Computed values

Crystal; Case; Theory; Remark; Result
wurtzite-type AlN with zinc substituted on 8.33% and silicon on 8.33% of the cation sites; (0001) layer, -1% biaxial strain, one quasi-random Al40Zn4Si4N48 structure, lowest polarization-inversion path found with no constraint on the path, 48 formula units; HSE06 on r²SCAN+rVV10 geometries; not checked against measurements; energy barrier to polarisation reversal, ΔE_b 90.4 meV per formula unit
wurtzite-type GaN with gadolinium substituted on 41.7% of the cation sites; no applied stress, one quasirandom Ga28Gd20N48 supercell, lowest-energy route found for polarity inversion of 48 f.u., path unconstrained; HSE06 on r²SCAN+rVV10 geometries; not checked against measurements; energy barrier to polarisation reversal, ΔE_b 38.9 meV per formula unit
wurtzite-type AlN with calcium substituted on 16.7% and tantalum on 8.33% of the cation sites; cell relaxed to zero stress, single Al36Ca8Ta4N48 SQS, all units switched together via the layered hexagonal phase; PBEsol; not checked against measurements; "energy barrier to polarisation reversal, ΔE_b 161.1 meV per formula unit; relative energy of the reversed state (initial state = 0, dopants not redistributed) 18.9 meV per formula unit; ½ΔP on switching, c-axis component 121.4 μC/cm2"
zirconium-doped wurtzite Al0.75Sc0.25N (12.5% of the cation sites) with 4.17% compensating cation vacancies; cell relaxed to zero stress, single Al28Sc12Zr6N48 SQS, all units switched together via the layered hexagonal phase; PBEsol; not checked against measurements; "energy barrier to polarisation reversal, ΔE_b 50.7 meV per formula unit; relative energy of the reversed state (initial state = 0, dopants not redistributed) 29.8 meV per formula unit; ½ΔP on switching, c-axis component 86.1 μC/cm2"
polar orthorhombic (Pca21) Hf0.5Zr0.5O2 with Ca on 3.12% of the cation sites and compensating vacancies on 1.56% of the O sites; ε = -1% (biaxial), (111) film, Zr16Hf15CaO63 SQS supercell, uniform P reversal, oxygen moving across the cation planes via a Pbcm structure; PBEsol; not checked against measurements; "energy barrier to polarisation reversal, ΔE_b 147.4 meV per formula unit; relative energy of the reversed state (initial state = 0, dopants not redistributed) 1.1 meV per formula unit; ½ΔP on switching, c-axis component 64.9 μC/cm2"
wurtzite GaN with Sc on 33.3% of the cation sites; (0001) film at +2% biaxial strain, one quasi-random Ga32Sc16N48 cell, lowest unconstrained path found for polarization reversal in 48 formula units; r²SCAN+rVV10; not checked against measurements; energy barrier to polarisation reversal, ΔE_b 75.8 meV per formula unit
polar orthorhombic (Pca21) Hf0.5Zr0.5O2 with Te on 3.12% of the cation sites; stress-free, one quasi-random Zr16Hf15TeO64 cell, lowest unconstrained path found for polarization reversal in 32 formula units; HSE06 on r²SCAN+rVV10 geometries; not checked against measurements; energy barrier to polarisation reversal, ΔE_b 68.5 meV per formula unit
Pca2_1 ZrO2:(La,Y) with 3.12% La and 3.12% Y on the cation sublattice and 1.56% charge-compensating V_O on the O sublattice; fully relaxed, one Zr30LaYO63 SQS, uniform switching through the tetragonal P4_2/nmc structure; r²SCAN+rVV10; not checked against measurements; "energy barrier to polarisation reversal, ΔE_b 37.6 meV per formula unit; relative energy of the reversed state (initial state = 0, dopants not redistributed) 27.1 meV per formula unit; ½ΔP on switching, c-axis component 47.4 μC/cm2"
wurtzite-type ZnO with lithium substituted on 8.33% and indium on 8.33% of the cation sites; cell relaxed to zero stress, single Zn40Li4In4O48 SQS, all units switched together via the layered hexagonal phase; r2SCAN; not checked against measurements; "energy barrier to polarisation reversal, ΔE_b 74.0 meV per formula unit; relative energy of the reversed state (initial state = 0, dopants not redistributed) 0.4 meV per formula unit; ½ΔP on switching, c-axis component 78.7 μC/cm2"
ZrO2 in the polar orthorhombic Pca2_1 structure with Sc replacing 6.25% of the cations and O vacancies on 1.56% (compensating) and 1.56% (uncompensated) of the O sites; fully relaxed, one Zr30Sc2O62 SQS, uniform switching through the tetragonal P4_2/nmc structure; HSE06 on r²SCAN+rVV10 geometries; not checked against measurements; energy barrier to polarisation reversal, ΔE_b 36.1 meV per formula unit
cation-codoped polar orthorhombic HfO2 containing Al (12.5% of cation sites) and Ta (12.5% of cation sites); no applied stress, one quasirandom Hf24Al4Ta4O64 supercell, lowest-energy route found for polarity inversion of 32 f.u., path unconstrained; LDA; "not checked against measurements; the path passes a structure below both polar states"; energy barrier to polarisation reversal, ΔE_b 23.9 meV per formula unit
polar orthorhombic (Pca21) HfO2; (001) film at -3% biaxial strain, uniform polarization reversal with oxygen crossing the cation planes, through Pbcm; PBEsol; not checked against measurements; "energy barrier to polarisation reversal, ΔE_b 158.9 meV per formula unit; ½ΔP on switching, c-axis component 66.3 μC/cm2"
Sc-doped wurtzite AlN with Sc on 41.7% of cation sites, confined to alternate (0001) planes; mechanically free, Al28Sc20N48 cell, lowest of the unconstrained pathways found for reversing the polarization of 48 formula units; r2SCAN; not checked against measurements; energy barrier to polarisation reversal, ΔE_b 68.2 meV per formula unit
Ge-doped polar orthorhombic Hf0.5Zr0.5O2 (Pca2₁) with Ge on 6.25% of cation sites; (111) film, 0% biaxial strain, Hf15Zr15Ge2O64 SQS cell, homogeneous polarization switching via the tetragonal phase; PBEsol; not checked against measurements; "energy barrier to polarisation reversal, ΔE_b 32.3 meV per formula unit; relative energy of the reversed state (initial state = 0, dopants not redistributed) 8.7 meV per formula unit; ½ΔP on switching, c-axis component 46.1 μC/cm2"
polar orthorhombic (Pca21) HfO2 with Al on 6.25% of the cation sites and compensating vacancies on 1.56% of the O sites; (111) film at -1% biaxial strain, one quasi-random Hf30Al2O63 cell, uniform polarization reversal with oxygen crossing the cation planes, through Pbcm; r2SCAN; not checked against measurements; "energy barrier to polarisation reversal, ΔE_b 161.3 meV per formula unit; relative energy of the reversed state (initial state = 0, dopants not redistributed) 11.1 meV per formula unit; ½ΔP on switching, c-axis component 73.1 μC/cm2"
wurtzite AlN doped with Be on 6.25% of cation sites and charge-compensated by vacancies on 2.08% of the N sites; no applied stress, one quasirandom Al45Be3N47 supercell, lowest-energy route found for polarity inversion of 48 f.u., path unconstrained; r2SCAN; not checked against measurements; energy barrier to polarisation reversal, ΔE_b 77.0 meV per formula unit